First-principles data

Li3VS3Se in R3m; PBEsol; lowest optical phonon at the zone centre (negative if imaginary): 60.48 cm⁻¹; mean electronic relative permittivity: 3.382; long-wavelength refractive index (mean over directions): 1.839; birefringence (extraordinary less ordinary index): 0.041